DFT results

| crystal | system | method | remark | ¹⁷O quadrupole coupling constant (C_Q) [MHz] | asymmetry parameter η of the electric field gradient tensor |
|---|---|---|---|---|---|
| a-InGaZnO₄ (cooling rate 3 K/ps) | O atom (neighbours Ga at 1.96 Å (which has 5 O), Zn at 2.00 Å (4 O), In at 2.08 Å (4 O); 2.62 Å from the defect) at an O vacancy holding one H (charge +1; as H on metal; the missing O was bonded to 1 Ga and 2 Zn; nearest metals Ga at 1.5 Å, Zn at 2.0 Å, Zn at 2.6 Å, Ga at 2.9 Å and Ga at 2.9 Å) | r²SCAN | such values missed their lab check; a learned potential made the glass; includes a lasting rearrangement of the glass; the sign means little, as η is near 1 | 4.48 | 0.94 |